r²SCAN gives Rb2KInBr4 (P2/m) (-1% uniaxial strain along [001]) a lowest ω_opt(Γ) (< 0 if imaginary) of 24.99 cm^-1, an average high-frequency dielectric constant of 2.940 and a directionally averaged long-wavelength refractive index of 1.714.
r²SCAN gives SiC (#58) (P = 3 GPa) a cell parameter a of 5.068 Å, a unit cell dimension b of 5.526 Å, a unit-cell parameter c of 3.057 Å, a density of 3.111 g/cc, an avg. NN distance rNN of 1.746 Å and a smallest first-neighbour distance of carbon of 1.604 Å. Experimentally, SiC (phase not stated) at ambient pressure has a density of 3.22 g/cm³ (true density).